Computed values

At the r²SCAN+rVV10 level, the band of the C-C stretch of CH3 bonded to C (mixed with the rock of CH3 bonded to C; the lower in wavenumber of 2 such; 4 modes per cell) at the reacting site after the step O-H* + Hf(NEt2)4 → O-Hf(NEt2)3* + HNEt2 on α-cristobalite SiO2(101) with a single-silanol density of 4.9 nm⁻² (slab model with a cell area of 1.6 nm²) (remark: such values missed their lab check in r2SCAN+rVV10; the product may have lower forms) shows a harmonic wavenumber of the band's lowest mode of 899 cm-1 and a harmonic wavenumber of the band's highest mode of 920 cm-1.